Calculated properties

compound	space group	theory	lowest zone-center optical phonon frequency (negative if imaginary) [cm-1]
Li2NbTaO6	R-3	SevenNet-l3i5 (machine-learned potential)	-99.47
CoPt2Ni	Pmm2	EAM (force field)	80.33